In experiments on BaO (Fm-3m), the electron affinity is 1 eV. The (110) surface of rock-salt BaO (Fm-3m) (6.0 Å film) was studied in HSE06@PBE, where its conduction band minimum below the vacuum level equals 1.43 eV.

Within r2SCAN, the ordered HgSe0.5Te0.5(11-20) surface (P3m1) (4.4 Å film) is found to have a conduction band minimum below the vacuum level of 3.55 eV.